[PBEsol] ZrTi4Mn in C2/m, Ta substituting for Zr, 16.7% Ta: N(E) within ~0.4 eV of E_F = 1.040 states/eV per atom